First-principles data

HfO2 (hafnium oxide) (No. 137) | GGA-PBEsol | relative total energy (Pca21 phase taken as zero): 25.08 meV/atom